Calculated properties

NiMn2O6 (P-31m), at 300 K by r2SCAN+U -> intragranular κ_lat along the a axis (grain size 100 nm) 11 W/(m K), single-grain lattice thermal conductivity κl (b axis, 100 nm grain) 11 W/(m K), intragranular κ_lat along the c axis (grain size 100 nm) 6.6 W/(m K)
Bi2 Se4 Sr1 (No. 166), at 300 K by r2SCAN+rVV10 -> intragranular κ_lat along the a axis (grain size 100 nm) 2.1 W/(m K), single-grain lattice thermal conductivity κl (b axis, 100 nm grain) 2.1 W/(m K), intragranular κ_lat along the c axis (grain size 100 nm) 0.50 W/(m K)